DFT results

1. Hf2Fe2Cu [C2/c, No. 15]: PET-OMat-S (machine-learned potential) elastic-constant Debye temperature TD 268.1 K
2. Cd2SnSiP4 [I-4, No. 82]: DFT-PBEsol elastic-constant Debye temperature TD 323.3 K